crystal & case & theory & summed spin population Σρ(Hf) [electrons] & summed spin population Σρ(O) [electrons] & summed spin population Σρ(Ti) [electrons] \\
\hline
m-hafnium oxide & V$_{O}$–Ti$_{Hf}$ complex, Q = -2, S = 1, O site, CN 4, avg. d(O–Hf) = 2.20 Å, ~C1 & hybrid DFT (HSE06) & 0.12 & 0.27 & 1.61 \\